Simulation summary

Q: What does the study of a defect (r²SCAN, against HSE06's band edges) give for B incorporated on the C sublattice in 24R-silicon carbide?
A: The formation energy of the defect with the Fermi level at mid-gap, under growth conditions that favour it is 1.67 eV.

Task: estimate the the study of a defect (r²SCAN, against HSE06's band edges) result for interstitial Br in LaAl3O6 (C2/c).
Answer: formation energy of the defect with the Fermi level at mid-gap, under growth conditions that favour it 2.45 eV and interstitial E_f at EF = Eg/2 (elemental chemical potential) 1.37 eV

Task: estimate the the study of a defect (r²SCAN, against HSE06's band edges, with one trapped carrier's self-interaction removed) result for Be incorporated on the B sublattice in calcite-type indium orthoborate.
Answer: formation energy of the defect with the Fermi level at mid-gap, under growth conditions that favour it 1.35 eV

Q: What does the study of a defect (r²SCAN+rVV10, against HSE06's band edges) give for a H interstitial defect in lead sulphide (Cmcm)?
A: The formation energy of the defect with the Fermi level at mid-gap, under growth conditions that favour it is 1.19 eV.

Q: What does the study of a defect (r²SCAN, against HSE06's band edges) give for a H interstitial defect in CuZn2AlSe4 (I-42m)?
A: The formation energy of the defect with the Fermi level at mid-gap, under growth conditions that favour it is 1.98 eV.

Q: What does the study of a defect (r²SCAN, against HSE06's band edges, with one trapped carrier's self-interaction removed) give for an Al interstitial defect in lanthanum gallium garnet (Ia-3d)?
A: The formation energy of the defect with the Fermi level at mid-gap, under growth conditions that favour it is 1.05 eV and the interstitial E_f at EF = Eg/2 (elemental chemical potential) is -2.37 eV.

Q: What does the study of a defect (r²SCAN, against HSE06's band edges) give for an Au interstitial defect in Ga7AlO12 (P-1)?
A: The formation energy of the defect with the Fermi level at mid-gap, under growth conditions that favour it is 4.50 eV and the interstitial incorporation energy of gold from its elemental phase, with the Fermi level at the centre of the band gap is 4.50 eV.

Task: estimate the the study of a defect (r²SCAN, against HSE06's band edges) result for Cu incorporated on the Zn sublattice in olivine-type Er2ZnS4.
Answer: formation energy of the defect with the Fermi level at mid-gap, under growth conditions that favour it -0.19 eV and E_form (lowest-energy defect site, midgap EF, growth conditions favouring the defect) -0.19 eV

Task: estimate the the study of a defect (r²SCAN+rVV10, against HSE06's band edges) result for Pb on Mg's site in MgIn2SnAs4 (I-42m).
Answer: formation energy of the defect with the Fermi level at mid-gap, under growth conditions that favour it 0.62 eV

Task: estimate the the study of a defect (r²SCAN, against HSE06's band edges) result for interstitial Co in MgHgSi2As4 (I-4).
Answer: formation energy of the defect with the Fermi level at mid-gap, under growth conditions that favour it 2.54 eV and interstitial E_f at EF = Eg/2 (elemental chemical potential) 1.66 eV

Task: estimate the the study of a defect (r²SCAN, against HSE06's band edges, with one trapped carrier's self-interaction removed) result for Cu incorporated on the Al sublattice in GaAl3P4 (P-43m).
Answer: formation energy of the defect with the Fermi level at mid-gap, under growth conditions that favour it 1.48 eV

Q: What does the study of a defect (r²SCAN, against HSE06's band edges) give for antisite Si on the Te sublattice in Ag2CdSiTeS3 (Cm)?
A: The formation energy of the defect with the Fermi level at mid-gap, under growth conditions that favour it is 2.33 eV.